* adsorbate-free anatase TiO2(101), ordered monolayer of the carboxylic acid C12H24O2 (R-COOH → RCOO* + H*, R = undecyl, H* on a surface anion), packing density 5.17 molecules/nm², 2 per supercell: rev-vdW-DF2 number of gauche dihedrals in the tail chains 0 per cell, number of adsorbate–surface bonds averaged over the molecules 1 per molecule, mean O_ads–Ti_surf bond length 1.92 Å
* bare (100)-oriented copper surface, ordered monolayer of the phosphonic acid C12H27O3P (R-PO(OH)2 → RPO3* + H2, R = dodecyl), packing density 4.51 molecules/nm², 2 per supercell: rev-vdW-DF2 number of gauche dihedrals in the tail chains 0 per cell, number of adsorbate–surface bonds averaged over the molecules 4 per molecule, mean O_ads–Cu_surf bond length 1.97 Å
* adsorbate-free α-Al2O3(0001), ordered monolayer of the sulfonic acid C4H10O3S (R-SO3H → RSO3* + H*, R = butyl, H* on a surface anion), packing density 2.56 molecules/nm², 1 per supercell: rev-vdW-DF2 number of gauche dihedrals in the tail chains 0 per cell, number of adsorbate–surface bonds averaged over the molecules 1 per molecule, O_ads–Al_surf bond distance 1.80 Å
* uncoated Cu2O(111) substrate, ordered monolayer of the amine C8H19N (R-NH2 → RNH2*, R = octyl), packing density 4.84 molecules/nm², 3 per supercell: rev-vdW-DF2 (remark: a non-stoichiometric surface may be more stable; not every molecule is bonded to the surface; includes a rearrangement of the surface) number of gauche dihedrals in the tail chains 0 per cell, number of adsorbate–surface bonds averaged over the molecules 0.67 per molecule, mean N_ads–Cu_surf bond length 1.92 Å
* bare monoclinic HfO2(001), ordered monolayer of the alcohol C8H18O (R-OH → RO* + H*, R = octyl, H* on a surface anion), 2.53 molecules per nm², 2 per cell: rev-vdW-DF2 number of gauche dihedrals in the tail chains 1 per cell, number of adsorbate–surface bonds averaged over the molecules 2 per molecule, mean O_ads–Hf_surf bond length 2.15 Å
* bare Mo(110), ordered monolayer of the phosphonic acid C11H25O4P (R-PO(OH)2 → RPO3H* + ½ H2, R = 11-hydroxyundecyl), 3.58 molecules per nm², 1 per cell: rev-vdW-DF2 number of gauche dihedrals in the tail chains 0 per cell, number of adsorbate–surface bonds averaged over the molecules 3 per molecule, mean O_ads–Mo_surf bond length 2.29 Å
* bare (110)-oriented tungsten surface, ordered monolayer of the thiol C8H18S (R-SH → RS* + ½ H2, R = octyl), packing density 3.54 molecules/nm², 1 per supercell: rev-vdW-DF2 number of gauche dihedrals in the tail chains 0 per cell, number of adsorbate–surface bonds averaged over the molecules 4 per molecule, mean S_ads–W_surf bond length 2.63 Å
* bare monoclinic WO3(001) substrate, ordered monolayer of the alcohol C18H38O (R-OH → RO* + H*, R = octadecyl, H* on a surface anion), packing density 1.84 molecules/nm², 1 per supercell: rev-vdW-DF2 (remark: protons moved, so the layer isn't quite the equation's product) number of gauche dihedrals in the tail chains 0 per cell, number of adsorbate–surface bonds averaged over the molecules 1 per molecule, O_ads–W_surf bond distance 2.26 Å